Calculated properties

rev-vdW-DF2 predicts that As$_\text{Se}$ (site 1 of 3) in HfZrSSe$_{3}$ (space group P3m1, no. 156) (1 of 12 replaced) (remark: doubtful) has a net spin moment of the cell of 0.148 μB and a largest spin moment on one atom of 0.026 μB.

MACE-MPA-0 (machine-learned potential) gives Cd$_{2}$ZnO$_{3}$ (space group C2/m, no. 12) a volume of 12.5 Å³ per atom.

DFT-PBEsol gives YTh (space group P4/mmm, no. 123) a density of states within about 0.4 eV of the Fermi level of 1.396 states/eV per atom and a Young's modulus (Hill average) of 81.33 GPa.

revPBE predicts that a CuSn$_{4}$(110) slab (space group Ccce, no. 68) (11.1 Å thick film) (remark: doubtful) has a density of states within about 0.2 eV of the Fermi level of 0.451 states/eV per atom.